Calculated properties

- BaTiO3–BaSnO3 perovskite superlattice with (001) orientation, 1 and 1 cation planes in turn, stress-free, space group Amm2: r²SCAN+rVV10 (remark: not checked against measurements) largest deviation of O from its ideal lattice site 0.07 Å